Compound, Space group, Case, Method, Remark, γ_surf [J/m^2]
Sn3TiCs12Te12(1-10) slab, P1, -, r²SCAN, -, 0.19
Rb2GeCl4(011) slab, P21212, -, r²SCAN+rVV10, -, 0.22
LuSc2WRu4, P4/mmm, (211) surface, r²SCAN, -, 2.45
Ge4Te5(0001) slab, P-3m1, -, r²SCAN+rVV10, -, 0.18
AlFe6Mn(112) slab, Cmmm, -, r²SCAN, -, 2.55
Cd30SnSe16S16, Cm, (010) surface, r²SCAN+rVV10, -, 0.53
Tl(OH)F2·H2O(201) slab, Cm, -, r²SCAN+rVV10, perhaps lowered by a distortion, 0.57
Tm2InSi2, P4/mbm, (110) surface, r²SCAN, -, 1.05
Au2Pd2Fe(001) slab, I4/mmm, -, r²SCAN, -, 1.01
AgMg8Hg7Te16, P-4, (111) surface, r²SCAN, -, 0.30
NiZrEr(101) slab, Pnma, non-spin-polarized, r²SCAN+rVV10, -, 1.64
high-temperature clinoenstatite (magnesium metasilicate), -, (010) slab, r²SCAN, -, 1.27
Li2HoYTe4, P3m1, (01-13) surface, r²SCAN+rVV10, -, 0.50
NbKTe2(0001) slab, P63/mmc, -, r²SCAN+rVV10, -, 0.56
Sc3KO5(132) slab, Cmcm, -, r²SCAN+rVV10, -, 1.30
rhodium vanadate(001) slab, Cmcm, -, r²SCAN+U, -, 1.31